Simulation summary

Al1 Pt1 Sr2 (11-20) surface (R3m, no. 160), 8.7 Å thick film
functional: PBEsol
work function: 3.06 eV

Al1 B2 Ga1 P4 (010) surface (Cm, no. 8), 8.7 Å thick film
functional: optB88-vdW
electron affinity: 4.79 eV